First-principles data

Task: estimate the scalar-relativistic r2SCAN result for the Ba + W system (two neutral atoms in free space) (lowest-energy electronic solution found).
Answer: E(HOMO) at a distance of 1.5 Å -4.00 eV, E(HOMO) at a distance of 1.6 Å -3.81 eV, E(HOMO) at a distance of 1.8 Å -3.58 eV, E(HOMO) at a distance of 2 Å -3.23 eV, E(HOMO) at a distance of 2.2 Å -3.29 eV and E(HOMO) at a distance of 2.4 Å -3.01 eV